We ran r2SCAN meta-GGA on a Ga atom (bonded to 5 O; 3.14 Å from the defect) at interstitial H (charge +1; as a hydroxyl; nearest metals Ga at 2.4 Å, Zn at 2.6 Å, Ga at 2.6 Å, In at 2.7 Å and In at 2.7 Å) in InGaZnO4 quenched into the amorphous state at 270 K ps⁻¹ (remark: not checked against measurements; a learned potential made the glass; without the cell's charged background, about 0.2 eV higher per unit of positive charge; with the core hole its sign may differ) and found that its initial-state ΔBE(Ga 1s) vs. the Ga mean in the defect-free film is 0.31 eV and its defect-induced initial-state shift in the Ga 1s binding energy of the same atom is 0.14 eV.